According to optB86b-vdW, a 5-layer stack of BN in Ab Ba Ac Ba Ab stacking (stacking sequence read from the bottom up, capital letters denote anions) (remark: not checked against measurements) has a fixed lattice constant (a = a_monolayer) of 2.510 angstrom, a layer-layer binding energy per vdW interface of 25.47 meV/Å^2, a potential step ΔV (upper minus lower vacuum) of 0.0 mV and an out-of-plane dipole moment per unit area P_2D (positive upward) of 0.000 pC/m. According to DFT (LDA), a 4-layer stack of InSe in AbbA CaaC AbbA BccB stacking (stacking sequence read from the bottom up, capital letters denote anions) (remark: not checked against measurements) has a fixed lattice constant (a = a_monolayer) of 3.951 angstrom, a potential step ΔV (upper minus lower vacuum) of -10.6 mV and an out-of-plane dipole moment per unit area P_2D (positive upward) of -0.094 pC/m. According to r²SCAN+rVV10, a parallel bilayer of MoSi2N4 sliding from AbBcBbA BcCaCcB to AbBcBbA CaAbAaC stacking (stacking sequence read from the bottom up, capital letters denote anions) has a fixed lattice constant (a = a_monolayer) of 2.891 angstrom. According to optB86b-vdW, a 5-layer stack of MoS2 in AbA BcB CbC BcB AbA stacking (sites lettered from the bottom, anions in capitals) (remark: not checked against measurements) has a fixed lattice constant (a = a_monolayer) of 3.161 angstrom, a layer-layer binding energy per vdW interface of 25.29 meV/Å^2, a potential step ΔV (upper minus lower vacuum) of 0.0 mV and an out-of-plane dipole moment per unit area P_2D (positive upward) of 0.000 pC/m. According to r²SCAN+rVV10, a WSe2 multilayer with 3 layers ordered AbA, CaC, AbA from bottom to top (stacking sequence read from the bottom up, capital letters denote anions) has a fixed lattice constant (a = a_monolayer) of 3.303 angstrom, a potential step ΔV (upper minus lower vacuum) of 0.0 mV and an out-of-plane dipole moment per unit area P_2D (positive upward) of 0.000 pC/m. According to rev-vdW-DF2, a 4-layer stack of MoSe2 in AbA CaC AbA BcB stacking (sites lettered from the bottom, anions in capitals) (remark: not checked against measurements) has a fixed lattice constant (a = a_monolayer) of 3.294 angstrom, a layer-layer binding energy per vdW interface of 22.60 meV/Å^2, a potential step ΔV (upper minus lower vacuum) of -54.9 mV and an out-of-plane dipole moment per unit area P_2D (positive upward) of -0.486 pC/m. At the DFT (LDA) level, an antiparallel bilayer of PtS2 on H-MoTe2 sliding from AbA BaC to AbA CbA stacking (stacking notation starts at the bottom, capitals mark anions, common in-plane lattice imposed on the layers) (remark: not checked against measurements) shows a lattice constant a of 3.491 angstrom, a change in electrostatic potential difference across the slab (vacuum above minus vacuum below) of -112.9 mV, a half the magnitude of the change in 2D out-of-plane polarization on switching of 0.500 pC/m, an interlayer slip barrier from AbA BaC stacking of 33.06 meV per unit cell, a barrier height per area ΔE/A for sliding out of AbA BaC stacking of 3.131 meV/Å^2 and a sliding barrier (out of AbA CbA stacking) of 21.12 meV per unit cell. At the r²SCAN+rVV10 level, a CuInP2S6 monolayer (CuInP2S6-type) (under -1% biaxial strain, relaxed from a polar initial structure, polarization up) (remark: not checked against measurements) shows a lattice constant a of 6.026 angstrom, a thickness from atomic positions (z_max − z_min) of 3.37 angstrom, an out-of-plane dipole moment per unit area P_2D (positive upward) of 4.260 pC/m, an out-of-plane electrostatic potential difference Δφ, vacuum above minus below of 0.481 V and a mean in-plane 2D stress (positive if tensile) of -1.07 N/m.